r²SCAN predicts that CuIr2O6 (P42/mnm) has an electronic density of states N(EF) with SO coupling of 0.51 per eV per atom and an E_coh with spin-orbit coupling of 4.61 eV per atom.

r²SCAN with HSE06 band edges gives Co on Sn's site in SrSnO3 (Imma) (remark: further charges may be stable; The perfect crystal gains by a distortion that a defect or a carrier set off in another calculation, so it is probably unstable at 0 K, and these numbers are for the undistorted form) a number of unpaired electrons in the +2 charge state of 3, a number of unpaired electrons in the +1 charge state of 2, a number of unpaired electrons in the -1 charge state of 4 and a number of unpaired electrons in the -2 charge state of 3.

HSE06 predicts that a (10-10)-oriented surface of yttrium trifluoride (P-3c1) (terminated by F over YF, F and F, from the bulk band edges) has an electron affinity (EA) of -0.55 eV.

r²SCAN gives the (100) surface of Nb4NiSi (P4/mcc) (ending in Ni over Nb and, on the other side, ending in Nb over Nb and Si) a surface energy γ̄ (mean of top and bottom surfaces) of 2.76 J/m² and a mean surface stress (fxx + fyy)/2 (tension positive) of 3.4 N/m.

r²SCAN+U predicts that a (110)-oriented surface of inverse spinel nickel aluminum oxide (P4_122) (terminated by a half-occupied layer of Al over Ni2Al2O6) has a magnetic moment within the atomic spheres of the uppermost Ni atoms of 1.66 μB.

r²SCAN gives a (10-11)-oriented surface of YMg2Ni9 (R-3m) (terminated by Ni over Mg) a work function Φ of 3.92 eV.

HSE06 gives the point defect V_{S} in Bi2GeS4 (R-3m) (site 6c at 0 0 0.13) (remark: further charges may be stable; By its imaginary polar vibration the perfect crystal would distort at 0 K, and these numbers are for the undistorted form) a (2+/0) defect level above the top of the valence band of 1.20 eV and a (2+/0) defect level below the bottom of the conduction band of 0.02 eV.

PBE0 gives the Ti_{Hf}–S_{O} complex in monoclinic hafnia (remark: S_O–Ti_Hf(+6) may not be converged; the host may rearrange around S_O–Ti_Hf(+6)) a (6+/4+) defect level above the top of the valence band of 1.18 eV.

r²SCAN with HSE06 band edges predicts that the point defect La_{Ca} in Ca4Ta2O9 (P2_1/c) (site 4e at 0.29 0.5 0.77) (remark: further charges may be stable) has a number of unpaired electrons in the +1 charge state of 0.00 and a number of unpaired electrons in the 0 charge state of 1.

r²SCAN predicts that the (010) surface of Cu3Ga2(SeO3)6 (P21/c) (ending in half a plane of O over Se (out of Se2O), O, O (out of 4 O), 2 Ga (out of CuGa2) and 4 O, from the bulk band edges) has an electron affinity (EA) of 5.74 eV.

r²SCAN predicts that the neutral point defect Vac_{Ni} in VNiP (Pnma) (Ni-rich) has an E_form of 0.96 eV.

r²SCAN predicts that the (001) surface of Zr2Ni2InSb (I-42d) (ending in 2 Ni over Zr2InSb, from the bulk band edges) has an electron affinity (EA) of 3.88 eV.

r²SCAN gives the (001) surface of K2Mn3S4 (P2/c) (ending in half a plane of KMn over S) a surface energy γ of 0.63 J/m².

HSE06 gives the point defect H_{i} in Ba2HfTiO6 (P4mm) (remark: further charges may be stable) a (+/0) defect level above the top of the valence band of 3.37 eV and a (+/0) defect level below the bottom of the conduction band of 0.68 eV.

HSE06 gives the point defect F_{O} in Sc2In4O9 (P-3c1) (site 12g at 0.04 0.36 0.92) a (+/0) defect level above the top of the valence band of 3.99 eV and a (+/0) defect level below the bottom of the conduction band of 0.02 eV.

r²SCAN predicts that a neutral Rh vacancy in Rh3Si4 (Pnma) (site 4c at 0.18 0.25 0.01, Rh-rich) has an E_form of 3.45 eV.